{"formula": "Mg2AlSn", "sg": "I4/mmm", "xc": "PET-MAD-S 1.6 (machine-learned potential)", "remark": "without LO-TO splitting", "highest zone-center phonon [cm-1]": 254}
{"formula": "In3AlPAs3", "sg": "R3m", "xc": "PET-OMAD-S (machine-learned potential)", "remark": "without LO-TO splitting", "highest zone-center phonon [cm-1]": 351}